| Formula | Space group | System | Theory | Remark | Result |
|---|---|---|---|---|---|
| orthorhombic nickel germanide (010) surface | Pnma | 5.1-Å-thick slab | r2SCAN+rVV10 | - | workfunction 4.6 eV |
| nickel arsenic sulfide (NiAsS) | Pca2_1 | (010) surface, 5.6-Å-thick slab | GGA-PBEsol | - | workfunction 4.8 eV |
| Sr6N2OF3 | C2/m | neutral copper interstitial, 36-atom host supercell | r²SCAN | - | D(E) averaged from about 0.4 eV below to about 0.4 eV above E_F 0.112 states/eV per atom |
| Sn2HfF8 | C2/m | atomically thin sheet, 1L | r2SCAN+rVV10 | doubtful: it includes the strain energy of another functional's geometry | formation enthalpy -3.1 eV per atom |
| LaAg3Al2 | P6/mmm | lead on the aluminum site, substituted fraction x = 1/12 | r2SCAN+SOC | doubtful: it includes the strain energy of another functional's geometry | ΔE_sub 0.9 eV |
| YZnIn2 | P4/mmm | lanthanum on the yttrium site, substituted fraction x = 1/8 | HSE | - | ΔE_sub 0.1 eV |
| alpha-vanadium pentoxide | Pmmn | copper on the vanadium site, substituted fraction x = 1/8 | HSE | - | net μ_spin per cell 2 μ_B |
| PbBrI | R-3m | tellurium on the iodine site, substituted fraction x = 1/8 | DD-PBE0 | - | computed largest spacing between adjacent energy levels near the Fermi level 1.986 eV; computed gap between the highest occupied and lowest unoccupied levels 0.445 eV; net μ_spin per cell 1 μ_B; largest atomic spin magnetic moment 0.380 μ_B |
| Rb2GeClBr3 (100) surface | Immm | 7.8-Å-thick slab | PBEsol+D3(BJ) | - | computed E_g^dir 1.551 eV |
| Cu3Sn | P6_3/mmc | cobalt on the tin site, substituted fraction x = 1/6 | SevenNet-0 (machine-learned potential) | - | ΔE_sub 1.1 eV |
| YRh2B2C | I4/mmm | - | r2SCAN+SOC | - | computed electronic band gap 0.0 eV |
| Mg2Pt4Pd2B | - | (101) film, about 9 Å thick ({111} on the underlying cubic axes) | r²SCAN | doubtful | D(E) averaged from about 0.2 eV below to about 0.2 eV above E_F 0.520 states/eV per atom |
| SrPd2Al | Pmmn | (010) surface, 10.3 Å film | r²SCAN | - | mean nearest-neighbor separation 2.705 Å; slab thickness between the outermost nuclei 9.486 Å; closest atom–atom distance 2.513 Å |
| Ni4CuAl3 (110) surface | P4/mmm | 8.1-Å-thick slab | GGA-PBEsol | - | surface energy γ 1.9 J m-2 |
| Au5Al | P-62m | neutral hydrogen interstitial, 36-atom host supercell | GGA-PBEsol | - | largest displacement of a host atom 0.266 Å |
| SbVO4 (001) surface | P2_1/c | 10.3-Å-thick slab | GGA-PBEsol | not the ground state | mean nearest-neighbor separation 1.878 Å; slab thickness between the outermost nuclei 9.049 Å; closest atom–atom distance 1.687 Å |
| Cu3AgAl4O8 | R-3m | - | GGA-PBEsol | - | C44 34.99 GPa; highest phonon frequency at q = 0 for the cell used in the calculation 744.2 cm-1; mixing enthalpy with respect to R-3m CuAlO2 and R-3m AgAlO2 11.59 meV atom⁻¹; Hill-averaged Poisson ratio 0.308; longitudinal wave speed c_L in a polycrystal 7.201 km s⁻¹; polycrystalline shear wave velocity 3.791 km s⁻¹ |
| Nb2CN | Cmc2_1 | - | LDA | - | D(E) averaged from about 0.4 eV below to about 0.4 eV above E_F 0.532 states/eV per atom |
| In3GaS3Se3 | R3 | neutral vacancy on the sulfur sublattice, 40-site supercell, all Δμ = 0 relative to the elemental phases | LDA | doubtful: it includes the strain energy of another functional's geometry | defect formation energy 2.2 eV |
| Ga4Al2P4SbAs | Cmmm | - | HSE | doubtful: it includes the strain energy of another functional's geometry | formation enthalpy 0.0 eV per atom |
| Li2Pb2S3 | C2/m | - | HSE | - | formation enthalpy -0.9 eV per atom |
| Zr6FeZn | C2/m | neutral Zn vacancy, 32-atom cell | r2SCAN+rVV10 | - | D(E) averaged from about 0.4 eV below to about 0.4 eV above E_F 1.031 states/eV per atom; spin polarization near the Fermi level -3.97 %; net μ_spin per cell 3.3 μ_B; largest atomic spin magnetic moment 1.937 μ_B |
| Pd5Ge | C2/m | - | GGA-PBEsol | - | formation enthalpy -0.3 eV per atom |
| Ca3Ga2Ge2 | Immm | neutral interstitial gallium, 35-atom host supercell | r2SCAN+SOC | - | D(E) averaged from about 0.4 eV below to about 0.4 eV above E_F 0.263 states/eV per atom |
| Fe2NiB2 | P4/mbm | aluminum on the iron site, substituted fraction x = 1/16 | PBEsol+DMFT | - | max. long-lived d moment (PM state) 0.927 μ_B; maximum short-time (τ = 0) d-shell moment 1.921 μ_B |
| Sc4SbS2 | P2_1/m | neutral vacancy on the scandium sublattice (4-fold site), 28-atom host supercell | optB88-vdW | - | D(E) averaged from about 0.4 eV below to about 0.4 eV above E_F 0.629 states/eV per atom |
| TiPdZnAl | F-43m | neutral antisite palladium on the zinc sublattice, 32-atom host supercell | r²SCAN | - | D(E) averaged from about 0.4 eV below to about 0.4 eV above E_F 0.471 states/eV per atom |
| Ca3InN3 | Cmcm | neutral N interstitial, 28-atom cell | TASK | - | computed largest spacing between adjacent energy levels near the Fermi level 0.568 eV; computed gap between the highest occupied and lowest unoccupied levels 0.568 eV |
| 1T-niobium ditelluride | P-3m1 | atomically thin sheet, N = 2 layers | HISS | - | workfunction 4.8 eV |
| Pt4S3Se5 | Cm | sheet, 1 layer | optB88-vdW | doubtful | E_vac − E_CBM 4.3 eV |
| β-lithium phosphate | - | nitrogen on the oxygen site (site 3 of 3), substituted fraction x = 1/16 | GGA-PBEsol | - | ΔE_sub 5.5 eV |
| Ag2AuGaF6 | C2/m | - | GGA-PBEsol | - | lattice constant a 6.981 Å; b-axis length 8.547 Å; lattice constant c 5.005 Å |